Computed values

At the HSE06 with spin-orbit coupling level, monoclinic N$_{2}$O$_{4}$ shows a valley splitting of the valence edge in HSE06 of 0.000 meV, a share of Rashba's pattern in the conduction edge's spins in HSE06 of 0.00 % and a share of Rashba's pattern in the valence edge's spins in HSE06 of 0.00 %.
According to r2SCAN meta-GGA, trigonal AlGeO$_{3}$ (space group P$\bar{3}$1m) has a magnetic moment of 0.00 μB/atom.
According to r2SCAN meta-GGA, Ca2P6O17 (space group P21) has a formation energy of -2.55 eV/atom.
At the r2SCAN meta-GGA level, monoclinic RuNiLaSrO$_{6}$ (space group Pc) shows a formation energy of -2.32 eV/atom.
According to r²SCAN+rVV10, ZnIn2SnP4 (space group I-4) (temperature: 300) has a lattice thermal conductivity along c at 300 K by the Boltzmann equation in r2SCAN of 39.20 W/(m K).
At the Boltzmann equation in PET-MAD, on a structure that the potential relaxed and DFT didn't level, orthorhombic ZnCu$_{2}$GeSe$_{4}$ (space group Pmn2$_{1}$) (temperature: 300) shows a share of the lattice thermal conductivity that is tunnelling between modes at 300 K by the Boltzmann equation in a learned potential of 3.00 %, a share of the heat-carrying phonons' scattering that is by four-phonon collisions at 300 K by the Boltzmann equation in a learned potential of 12.0 %, a free path beyond which half of the heat is carried at 300 K by the Boltzmann equation in a learned potential of 121.1 nm, a lattice thermal conductivity along a at 300 K by the Boltzmann equation in a learned potential of 5.06 W/(m K), a lattice thermal conductivity along b at 300 K by the Boltzmann equation in a learned potential of 4.76 W/(m K) and a lattice thermal conductivity along c at 300 K by the Boltzmann equation in a learned potential of 5.18 W/(m K). Measurements on ZnCu2GeSe4 (phase not stated) find a thermal conductivity of 3.21 W/(m K) (300 K).
According to r²SCAN+U with the gap of HSE06, with independent particles, rhombohedral Ni$_{4}$MgO$_{8}$ (space group R$\bar{3}$m) (gap: HSE06, wavelength: 232, period: 120, width: 36, height: 180) has a film's refractive index n at 232 nm of 1.82 and a film's extinction coefficient k at 232 nm of 1.95.
At the r2SCAN meta-GGA level, trigonal SrAs$_{2}$O$_{6}$ (space group P$\bar{3}$1m) shows a formation energy of -1.93 eV/atom.
According to r2SCAN meta-GGA, rhombohedral PrCsS$_{2}$ (space group R$\bar{3}$m) has a bulk modulus of 41 GPa.
According to r2SCAN meta-GGA, orthorhombic Al$_{5}$CoMn (space group Cmcm) has a volume of 14.1 Å³/atom.
According to r2SCAN meta-GGA, monoclinic KTeCl$_{5}$ (space group Cc) has a magnetic moment of 0.00 μB/atom.
At the r2SCAN meta-GGA level, orthorhombic Au$_{5}$Pd$_{6}$Nd (space group Immm) shows a formation energy of -0.36 eV/atom.
According to r²SCAN+rVV10, triclinic AgI$_{4}$ (space group P1) has a magnetic moment of 0.00 μB/atom.
According to r2SCAN meta-GGA, monoclinic ScCuSe$_{2}$ (space group C2/m) has a volume of 20.8 Å³/atom.
At the r2SCAN meta-GGA level, the (10$\bar{1}$) surface plane of monoclinic Ba$_{2}$SiSe$_{4}$ (space group P2$_{1}$/m) shows an ionization potential of 4.38 eV.
According to r2SCAN meta-GGA, tetragonal IrLa$_{2}$O$_{6}$ (space group P4$_{2}$/mnm) has a magnetic moment of 0.00 μB/atom.
According to r2SCAN meta-GGA, ScInTe3 (space group Cmc21) has a computed band gap of 0.87 eV.
At the r2SCAN meta-GGA level, YRu2Al10 (space group Cmcm) shows a computed band gap of 0.00 eV.
According to r2SCAN meta-GGA, the (1$\bar{1}$1) surface plane of monoclinic FeMnB (space group C2/m) has a surface energy of 2.72 J/m2.
According to r²SCAN+rVV10, orthorhombic In$_{2}$Rb$_{3}$Sb$_{2}$ (space group Immm) has a least plasma energy over polarisations of 0.21 eV, a ratio of the second-greatest to the greatest of the three principal plasma energies of 0.98, a share of sunlight that a flat surface absorbs of 70 %, a transmittance of daylight through a film 200 nm thick of 0.00 %, a plasmonic quality −ε1/ε2 at 555 nm of 0.00 and a reflectance at 555 nm of 30 %.
At the HSE06 hybrid DFT level, monoclinic Al$_{2}$Ge$_{2}$O$_{7}$ (space group C2/c) shows a computed least direct gap of 5.61 eV, a computed band gap with spin-orbit coupling of 5.61 eV, a density of 4.07 g/cm³ and an energy above competing phases of 12 meV/atom.
At the Boltzmann equation in PET-OMat, on a structure that the potential relaxed and DFT didn't, with Mg's mass set to 50.9 level, cubic TiMg$_{2}$O$_{4}$ (space group Fd$\bar{3}$m) (temperature: 300, mass of: Mg, mass: 50.9) shows a share of the lattice thermal conductivity that is tunnelling between modes at 300 K by the Boltzmann equation in a learned potential, with one element's mass changed of 3.57 %, a share of the heat-carrying phonons' scattering that is by four-phonon collisions at 300 K by the Boltzmann equation in a learned potential, with one element's mass changed of 4.5 %, a free path beyond which half of the heat is carried at 300 K by the Boltzmann equation in a learned potential, with one element's mass changed of 71.3 nm, a lattice thermal conductivity along a at 300 K by the Boltzmann equation in a learned potential, with one element's mass changed of 16.66 W/(m K), a lattice thermal conductivity along b at 300 K by the Boltzmann equation in a learned potential, with one element's mass changed of 16.66 W/(m K) and a lattice thermal conductivity along c at 300 K by the Boltzmann equation in a learned potential, with one element's mass changed of 16.66 W/(m K).
According to AMSET without the carriers' screening of phonons (r²SCAN's bands fitted to HSE06's, with spin-orbit coupling), chalcopyrite AlAgS$_{2}$ has a share of polar phonons in the pure crystal's scattering of electrons at 600 K of 92 %, a ratio of the best axis's peak power factor with electrons at 600 K by AMSET to the worst axis's at that doping of 1.0, a peak power factor with electrons at 600 K by AMSET along the best axis of 4.0 μW/(cm K²), a conductivity with 10¹⁹ electrons per cm³ at 600 K by AMSET of 81 S/cm and a mobility with 10¹⁹ electrons per cm³ at 600 K by AMSET of 51 cm²/(V s).
At the r2SCAN meta-GGA level, orthorhombic Ga$_{3}$Y$_{4}$Ge (space group Pmm2) shows a density of 5.62 g/cm³, an energy above competing phases of -1 meV/atom, a cohesive energy of 4.45 eV/atom and a states at Fermi level of 0.50 per eV per atom.
At the BSE on r²SCAN level, rhombohedral InHgPSe (space group R3m) shows a linear dichroism of the P K edge of 0.14 Mb and a depth of the P K edge's first peak under the conduction band by the Bethe-Salpeter equation of -2.1 eV.
According to r2SCAN meta-GGA, monoclinic RhZnNa$_{2}$O$_{4}$ (space group P2/m) has a magnetic moment of 0.12 μB/atom.
At the r2SCAN meta-GGA level, rhombohedral Dy$_{4}$S$_{3}$ (space group R$\bar{3}$m) shows a resistivity at 300 K of 51.6 μΩ cm.
At the r²SCAN+rVV10 level, the (021) surface plane of orthorhombic HfRb$_{2}$S$_{4}$ (space group Pbca) shows a surface energy of 0.35 J/m2.
According to r2SCAN meta-GGA, the (10$\bar{1}$0) surface plane of hexagonal W$_{4}$Hf$_{9}$Se (space group P6$_{3}$/mmc) has a work function of 3.43 eV.
According to r2SCAN meta-GGA, Sc3MgRu4 (space group Im-3m) has a density of 7.33 g/cm³, an energy above competing phases of 97 meV/atom, a cohesive energy of 5.23 eV/atom and a states at Fermi level of 1.05 per eV per atom.
According to r²SCAN+rVV10, In3GaTe4 (space group I-42m) has a density of 6.19 g/cm³, an energy above competing phases of 76 meV/atom, a cohesive energy of 2.98 eV/atom and a states at Fermi level of 0.03 per eV per atom.
At the r2SCAN meta-GGA level, cubic Sn$_{3}$Zn$_{2}$O$_{8}$ (space group P4$_{3}$32) shows a magnetic moment of 0.00 μB/atom.